When an O vacancy near the interface of SiO2 on 4H-SiC(11-20) (3.0 Å into the amorphous SiO2 from interface 2, at a site bonded to 2 Si) is calculated with HSE06 (remark: one site in one model; this method missed its lab check), the Fermi-contact term A_iso for Si-29, atom of highest spin density, q = +1 is -276.9 MHz.

We ran HSE06 on nitrogen vacancy near the Si4O5N2/Si(001) interface (at a depth of 3.4 Å in amorphous Si4O5N2 from interface 1, 3-fold coordinated by Si) (remark: one site in one model; this method missed its lab check) and found that its Fermi-contact term A_iso for Si-29, atom of highest spin density, q = 0 is -600.9 MHz.

We ran HSE06 on interstitial O near the SiO2/Si(110) interface (depth 0.3 Å in Si (interface 1), bonded to 3 Si in charge state +2 and to 2 Si in charge state 0) (remark: one site in one model; its depth differs with its charge; this method missed its lab check) and found that its Fermi-contact term A_iso for Si-29, atom of highest spin density, q = +1 is -402.1 MHz.